At the DFT-r2SCAN level, BaSr2Zn (I4/mmm) shows a states at Fermi level of 0.68 per eV per atom and an unenhanced Sommerfeld coefficient of 6.36 mJ/(mol K²). At the DFT-r2SCAN level, Na2Ti2Sb2O (No. 139) shows a states at Fermi level of 0.05 per eV per atom and an unenhanced Sommerfeld coefficient of 0.77 mJ/(mol K²).